First-principles data

Within PET-OMat-S (machine-learned potential), MnSnF₆ [Fm3̄m] (remark: not the ground state) is found to have a lowest zone-center optical phonon frequency (negative if imaginary) of -28.87 1/cm. Lu₄PAsBi₂ [P2/m] was studied in GGA-PBEsol, where its lowest zone-center optical phonon frequency (negative if imaginary) equals 54.53 1/cm. MoNiCu [P6̄m2] was studied in EAM (force field), where its lowest zone-center optical phonon frequency (negative if imaginary) equals -42.11 1/cm. Be₄S₃O [P4̄3m] was studied in r²SCAN, where its lowest zone-center optical phonon frequency (negative if imaginary) equals 255.4 1/cm, its average high-frequency dielectric constant equals 4.793, its n∞ (orientational average) equals 2.189 and its birefringence (ne − no) equals 0.000.